First-principles data

Q: What does PBE+D2 give for zincblende carborundum (+5.4% shear, axes [001] and [110])?
A: The hole effective mass mh* harmonically averaged over directions is 0.525 m₀, the strain energy per atom is 23.20 meV/atom and the shearing stress is 13.34 GPa.
Experiment gives unstrained SiC (3C, F-43m) a hole mass of 0.45 m_e.